Computed values

Ca$_2$ZnH$_6$ (Fm$\bar{3}$m), gap: HSE06, wavelength: 589, thickness: 500 | an independent-particle absorption spectrum (r2SCAN, shifted to HSE06's gap) | computed height of the onset of absorption above the band gap: 0.86 eV | spread of the onset of absorption between polarisations: 0.00 eV | absorption coefficient at 589 nm: 0.00 per μm | limiting solar efficiency of a film 500 nm thick: 7.6 % | refractive index at 589 nm: 2.50 | birefringence at 589 nm: 0.000
Li$_2$MnReO$_6$ (R3) | DFT (r2SCAN) (remark: the magnetic order is undecided) | largest atomic moment: 3.93 μB | magnetisation: 0.12 T | lead of parallel spins over the best other order: -27.2 meV per magnetic atom